Simulation summary

Within PBEsol on HSE06 geometries, Tc_Al in wurtzite AlN (charge +2, spin 1, about C3v symmetry, nucleus: N with 4 Al at 1.87 to 1.90 Å, 3.7 Å from the atom with the most spin, mean of 6 alike) is found to have an isotropic ¹⁴N hyperfine coupling a of 0.51 MHz, an axial ¹⁴N hyperfine coupling b (A∥ = a + 2b) of 0.16 MHz, a quadrupole coupling eQVzz/h of ¹⁴N of 0.05 MHz and a net spin on the atom (in its Voronoi cell) of 0.006 electrons.
Within LAK ΔSCF on r2SCAN geometries, a metal with a share of the trapped electrons at an O vacancy (charge 0) in amorphous In-Ga-Zn oxide (In:Ga:Zn = 5:1:6) (remark: not checked against measurements; a learned potential made the glass; some sites may ionize in a larger cell; some sites include a lasting rearrangement of the glass) is found to have a core-level In 3d binding-energy shift (relative to its element's mean in the defect-free film, highest of 26 sites where that is In) of 0.16 eV, a scatter (1σ) of the core-level In 3d binding-energy shift (over 26 sites where that is In) of 0.28 eV, a core-level In 3d binding-energy shift (relative to its element's mean in the defect-free film, mean over the 14 sites where it's bonded to 3 O) of -0.34 eV, a core-level In 3d binding-energy shift (relative to its element's mean in the defect-free film, mean over the 9 sites where it's bonded to 4 O) of -0.34 eV, a core-level In 3d binding-energy shift (relative to its element's mean in the defect-free film, mean over the 3 sites where it's bonded to 5 O) of -0.18 eV and a core-level Zn 2p binding-energy shift (relative to its element's mean in the defect-free film, mean over 9 sites where that is Zn) of 0.04 eV.
A Si atom (bonded to 3 O at 1.59 Å and 1 H at 1.64 Å; bonded to the added H; 5.7 Å into the amorphous SiO2 from the interface) at an O vacancy with added H (charge +1; 5.7 Å into the amorphous SiO2 from the interface) in a stack of amorphous SiO2 on an amorphous InGaZnO4 substrate (structural model 2) was studied in r2SCAN ΔSCF on HSE06 geometries (remark: atoms' shifts narrowly missed their lab check; one small model of the interface; a final state kept from drawing electrons into an empty level; the frozen core made Si's shifts 12% too large in test molecules), where its core-level Si 2p binding-energy shift (relative to the same atom without the defect) equals 1.52 eV.
Interstitial Ta (Ta_i) diffusion in rutile GeO2 (path: the lowest for long-range travel along one line, charge +3) was studied in DD-r2SCAN (remark: a rival form or path lies close; not checked against measurements), where its migration volume (positive if pressure raises the barrier) equals -3.6 Å³, its slope of the migration barrier with tensile biaxial strain in the (001) plane equals 55 meV/%, its slope of the migration barrier with tensile strain under uniaxial stress along [100] (minimum over orientations) equals -50 meV/% and its slope of the migration barrier with tensile strain under uniaxial stress along [100] (maximum over orientations) equals 79 meV/%.
The etch step (*Ge)(*GeH)2GeBr + HBr(g) → (*GeH)2GeBr2 + *GeH (HBr breaking the Ge-Ge back bond) on H-terminated Ge(110) (one H per surface Ge atom) (1.36 nm² surface cell) was studied in transition-state theory on HSE06-D3(BJ)//r2SCAN+rVV10 with a ωB97M-V cluster correction (remark: r2SCAN+rVV10 missed its lab check on barriers), where its log10 of the rate of crossing the barrier in s⁻¹ (from the gas at 1 Torr, per free site, 25 °C) equals -30.0, its log10 of the rate of crossing the barrier in s⁻¹ (from the gas at 1 Torr, per free site, 250 °C) equals -15.5, its log10 of the rate of crossing the barrier in s⁻¹ (from the gas at 1 Torr, per free site, 600 °C) equals -7.7, its log10 of the rate constant of crossing the barrier in s⁻¹ (from the adsorbed state, 25 °C) equals -23.6 and its log10 of the rate constant of crossing the barrier in s⁻¹ (from the adsorbed state, 250 °C) equals -7.9.
A Zn atom (bonded to 4 O; 3.20 Å from the defect) at interstitial H (charge -1; as H on metal; nearest metals In at 1.8 Å, In at 1.9 Å, In at 2.7 Å, In at 3.0 Å and Zn at 3.2 Å) in amorphous In-Ga-Zn-O (In:Ga:Zn = 3:2:1) was studied in LAK on r2SCAN geometries (remark: such values missed their lab check; a learned potential made the glass; usually not the lowest form at this charge; the sign means little, as η is near 1), where its quadrupole coupling C_Q of ⁶⁷Zn equals 13.1 MHz.
The etch step (*Si)2(*SiCl)GeCl + Cl(g) → (*Si)(*SiCl)GeCl2 + *Si• (Cl• breaking the Ge-Si back bond, from the Ge side; Ge in place of the reacting Si atom) on Si(100)-(2×1), with one Cl on each dimer atom (1.18 nm² cell) was studied in rev-vdW-DF2//r2SCAN+rVV10 (remark: not checked against measurements; without the halogen atom's spin-orbit coupling), where its adsorption energy before reaction (negative if bound) equals -0.44 eV and its reaction energy (from the separated reactants to the product) equals -1.23 eV.
Within PBEsol on r2SCAN geometries, interstitial F (1.7 Å into the amorphous SiO2 from the electrode's outer plane; nearest its centre are F at 0.0 Å, Mo at 2.1 Å and Mo at 2.1 Å) in a stack of amorphous SiO2 between Mo(110) electrodes with 1.8 more O per nm² (remark: atoms' shifts narrowly missed their lab check; one small model of the interface; the stack has a lower, rebuilt form) is found to have an initial-state Mo 3d binding-energy shift caused by the defect (one atom 4.0 Å from the defect's centre) of 0.02 eV.
gaseous Sn(NHMe)(NEtMe) (name: (ethylmethylamido)(methylamido)tin) was studied in binary-encounter-Bethe (BEB) theory on G0W0 levels//ωB97X-D3(BJ) (remark: not checked against measurements), where its total electron-impact ionization cross section at 50 eV equals 21.3 Å², its total electron-impact ionization cross section at 70 eV equals 22.1 Å², its total electron-impact ionization cross section at 100 eV equals 21.1 Å², its total electron-impact ionization cross section at 200 eV equals 16.4 Å², its total electron-impact ionization cross section at 500 eV equals 9.44 Å² and its total electron-impact ionization cross section at 1000 eV equals 5.68 Å².
the reaction CH3CH(CH3)OH* → CH3C(CH3)OH* + H* on Ir(111) precovered with 1.9 (MeCp) per nm² (1.61 nm² cell) was studied in optB88-vdW//rev-vdW-DF2 (remark: the same calculation in rev-vdW-DF2 missed its lab check on clean surfaces' barriers; it binds differently on the clean surface; the clean surface's cell may differ in width), where its energy of the transition state less that on the clean surface, both relative to the gas equals 0.08 eV.
Ru(CO)4 adsorbed on Ru/Si-terminated CsCl-type RuSi(110) precovered with 4.1 I per nm² (surface cell area 0.97 nm²) was studied in RPBE//rev-vdW-DF2 (remark: the same calculation in rev-vdW-DF2 missed its lab check on clean surfaces; it may split as it lands), where its change in adsorption energy from the clean surface (positive if weaker) equals 1.77 eV.
Within r2SCAN + a Boltzmann size-effect model, orthorhombic LuCu2 in Imma, orthorhombic (monocrystalline with (111) top facet, current flow in the plane of that facet and normal to [1-10], zero surface specularity) (remark: not checked against measurements; its bulk resistivity comes from a calculation that missed its lab check) is found to have a thin-film resistivity at 295 K (5 nm thick) of 39.0 μΩ cm, a thin-film resistivity at 295 K (10 nm thick) of 31.7 μΩ cm and a thin-film resistivity at 295 K (20 nm thick) of 27.8 μΩ cm.
Within DFT (PBEsol), the band of the N-H stretch of weakly hydrogen-bonded NH bonded to three Ti (4 modes per cell) at the reacting site after the step N-H* + MoO2Cl2 → N-MoO2Cl* + HCl on TiN(111) with a full layer of NH in place of the next N layer (cell area 0.9 nm²) (remark: such values missed their lab check in r2SCAN+rVV10; an idealized termination; the product may have lower forms) is found to have a harmonic wavenumber (intensity-weighted mean) of 3370 cm-1.
Within optB88-vdW//rev-vdW-DF2, the reaction MoH2Cp2* + O* → MoH2(Cp)* + cyclo[CH(O)CHCHCHCH]* on Mo(111) (remark: this method puts whole depositions too far uphill; an adsorbate's ring lies on the surface, and has nearly left its metal) is found to have a reaction energy (each species adsorbed separately) of 0.83 eV.
The reaction Zn(C2H5)2(g) → ZnC2H5* + C2H5* (dissociative adsorption; ZnC2H5 goes to the As atom and C2H5 to the Ga atom) at the two atoms of one dimer (bare Ga and bare As) on clean GaAs(001)-c(4×4)α surface (middle dimer in its block, cell area 1.28 nm²) was studied in HSE06-D3(BJ)//r2SCAN+rVV10 (remark: not checked against measurements), where its adsorption energy before reaction (negative if bound) equals -0.90 eV and its reaction energy (from the separated reactants to the product) equals -0.87 eV.
SiBr3N(CH3)2* → N(CH3)2* + SiBr3* on Si-terminated Mo5Si3(110) was studied in r2SCAN+rVV10//rev-vdW-DF2 (remark: not checked against measurements), where its reaction energy (each species adsorbed separately) equals -1.23 eV.
Within transition-state theory on RPBE with r2SCAN+rVV10's prefactor, a single W adatom on the Ru(0001) surface alloy with 25 at.% Cu in the outermost layer (remark: not checked against measurements; the added element's arrangement is assumed) is found to have a rate per path of hopping in the easiest direction (25 °C) of 1.6e-12 s⁻¹, a rate per path of hopping in the easiest direction (100 °C) of 1.2e-07 s⁻¹, a rate per path of hopping in the easiest direction (250 °C) of 0.043 s⁻¹ and a rate per path of hopping in the easiest direction (400 °C) of 51 s⁻¹.
Within DFT (PBEsol), the band of the bend of OH bonded to Si (mixed with the Si-O stretch of OH bonded to Si; motion of the slab's own bonds; the 3rd highest in wavenumber of 3 such; 2 modes per cell) at the reacting site before the step Zr-O-H* + HfCl4 → Zr-O-HfCl3* + HCl (earlier: ZrCl4 binds at O-H and loses Cl as HCl, then H2O replaces the grafted group's Cl with OH, releasing HCl (three times)) on alpha-cristobalite SiO2 (101) surface carrying 4.9 × 10¹⁴ single silanols/cm² (cell area 1.6 nm²) (remark: not checked against measurements; rough, from few k-points) is found to have an infrared intensity (per cell, summed over both in-plane directions) of 100 km/mol.
A C atom (bonded to 3 H and C; one of 4 alike) of intact adsorbed Hf(NEtMe)4 on bare (0001) face of beta-Si3N4 (areal coverage of 0.67 per square nanometer) was studied in PBEsol ΔSCF on r2SCAN+rVV10 geometries (remark: not checked against measurements; the surface is metastable, as it has a lower form; partly dissociated, with a bond stretched by over 18%), where its core-level C 1s binding-energy shift (relative to C bonded to 3 H and C in gaseous Hf(NEtMe)4) equals 0.33 eV.
Within r2SCAN with semicore states, an O atom (bonded to 1 In and 2 Ga at 1.85 to 2.04 Å) in amorphous In-Ga-Zn-O (In:Ga:Zn = 1:4:1) (quenched, defect-free, sample ID 3) (remark: such values missed their lab check; a learned potential made the glass) is found to have a quadrupole coupling C_Q of ¹⁷O of 5.65 MHz.
A Ti atom (bonded to 5 N at 2.00 to 2.13 Å and 1 F at 2.17 Å; bonded to the added F; 4.1 Å into the electrode from the electrode's other outer plane) at interstitial F (2.3 Å into the electrode from the electrode's outer plane) in a stack of TiN(001)–amorphous HfO2–TiN(001) junction with O added at an areal density of 5.2 nm⁻² was studied in LAK ΔSCF on r2SCAN geometries (remark: atoms' shifts narrowly missed their lab check; one small model of the interface; the stack has a lower, rebuilt form; includes a wider rearrangement of the stack; atoms move off their sites; a lower structure may be missing), where its core-level Ti 2p3/2 binding energy (from the Fermi level, calibrated to one measured line) equals 454.83 eV and its core-level Ti 2p binding-energy shift (relative to the mean line inside the electrode without the defect) equals -0.10 eV.
The (V_In + H_i) complex in zinc blende InP in F-43m, cubic (charge -1, spin 1/2, about Cs symmetry, nucleus: P with 3 In at 2.51 to 2.53 Å, 4.04 Å from the atom with the most spin, mean of 2 alike) was studied in DD-PBE0 on HSE06 geometries, where its net spin on the atom (in its Voronoi cell) equals 0.028 electrons.
Within r2SCAN with semicore states, an O atom (bonded to 1 Ga and 3 Zn at 1.92 to 2.01 Å) in amorphous In-Ga-Zn oxide (In:Ga:Zn = 1:2:1) (defect-free, quenched sample 5) (remark: such values missed their lab check; a learned potential made the glass) is found to have a quadrupole coupling C_Q of ¹⁷O of 2.31 MHz.
Within DD-RSH-CAM, Rh_In in cubic InAl3As4 in P-43m, cubic (ordered phase of the alloy) is found to have a distance from the Rh atom to its nearest neighbour, As (charge +2) of 2.37 Å, a displacement of the Rh atom from the lattice site (charge +2) of 0.03 Å, a distance from the Rh atom to its nearest neighbour, As (charge +1) of 2.39 Å, a displacement of the Rh atom from the lattice site (charge +1) of 0.07 Å, a distance from the Rh atom to its nearest neighbour, As (charge 0) of 2.43 Å and a displacement of the Rh atom from the lattice site (charge 0) of 0.01 Å.
Ti_B in c-BN (defect charge 0, total spin 1/2, point symmetry close to D2d) was studied in DD-PBE0 on HSE06 geometries, where its net spin on all the B atoms equals 0.08 electrons, its net spin on all the N atoms equals 0.08 electrons and its net spin on all the Ti atoms equals 0.84 electrons.
the transition state of the gas-phase protolysis MoF6 + HBr → MoBrF5 + HF (singlet path) was studied in ωB97X-D3(BJ), where its Mo-F distance (breaking bond) equals 2.04 Å, its Mo-F Mayer bond order (breaking bond) equals 0.58, its H-Br distance (breaking bond) equals 1.58 Å, its H-Br Mayer bond order (breaking bond) equals 0.62, its Mo-Br distance (forming bond) equals 2.82 Å and its Mo-Br Mayer bond order (forming bond) equals 0.69.
An In atom (with a share of the trapped electrons; neighbours O at 2.02, 2.06, 2.13 and 2.14 Å; nearest metal In at 3.05 Å; 3.73 Å from the defect) at an O vacancy (charge 0; the missing O was bonded to 3 In and 1 Zn; nearest metals In at 1.6 Å, Zn at 1.8 Å, In at 2.0 Å, In at 2.9 Å and In at 3.7 Å) in amorphous In-Zn oxide (In:Zn = 2:1) was studied in DFT (r2SCAN) (remark: such values missed their lab check, which had only other elements; a learned potential made the glass; includes a lasting rearrangement of the glass), where its quadrupole coupling C_Q of ¹¹⁵In equals -288 MHz and its field-gradient asymmetry η equals 0.79.
Within DFT (r2SCAN), a Ga atom (bonded to 5 O; 3.59 Å from the defect) at interstitial H (charge +1; as a hydroxyl; nearest metals In at 2.6 Å, In at 2.6 Å, In at 2.6 Å, Zn at 2.7 Å and Zn at 3.0 Å) in amorphous phase of InGaZnO4 (3 K/ps quench) (remark: not checked against measurements; a learned potential made the glass; without the cell's charged background, about 0.2 eV higher per unit of positive charge; with the core hole its sign may differ) is found to have an initial-state Ga 1s binding-energy shift (relative to its element's mean in the defect-free film) of -0.12 eV and an initial-state Ga 1s binding-energy shift (relative to the same atom without the defect) of 0.04 eV.
Within DFT (r2SCAN), Cd on Ga's site next to interstitial Li in wurtzite GaN in P63mc (in its lowest form at each charge) (remark: not checked against measurements) is found to have a relaxation volume (charge 0) of 12.8 Å³, a slope of the formation energy with tensile biaxial strain in the (001) plane (charge 0) of -229 meV/%, a slope of the formation energy with tensile strain under uniaxial stress along [100] (charge 0, minimum over orientations) of -80 meV/% and a slope of the formation energy with tensile strain under uniaxial stress along [100] (charge 0, maximum over orientations) of -71 meV/%.
The reaction Si-O + HF → Si-F + H-O of one molecule with one Si-O bond in amorphous Y2Si2O7 (mean over 2 typical bonds) was studied in r2SCAN on r2SCAN+rVV10 geometries (remark: the same calculation in r2SCAN+rVV10 missed its lab check on reaction energies; a learned potential made the glass; the search is unsure in glasses with a metal; many such bonds gave no path), where its reaction energy (from the free gas and the empty glass, negative if favourable) equals 0.53 eV.
Within collision-limit rate theory on ωB97M-V//ωB97X-D3(BJ), the protonolysis reaction Sn(NH2)3Cl(g) + NH3(g) → Sn(NH2)4(g) + HCl(g) (remark: this method missed its lab check on rates; no saddle was found, and the real rate may be far lower) is found to have a log10 of an upper bound on the reaction probability per collision (100 °C, high-pressure limit) of -13.8, a log10 of an upper bound on the reaction probability per collision (200 °C, high-pressure limit) of -11.0, a log10 of an upper bound on the reaction probability per collision (300 °C, high-pressure limit) of -9.2 and a log10 of an upper bound on the reaction probability per collision (400 °C, high-pressure limit) of -7.8.
an excess Ni atom in non-crystalline Al3O3N (charge state 0, averaged over the lowest-energy site in each cell) was studied in PBEsol on r2SCAN geometries (remark: not checked against measurements; a learned potential made the glass), where its solution energy (against bulk Ni) equals 1.97 eV and its solution energy (against a free Ni atom) equals -3.49 eV.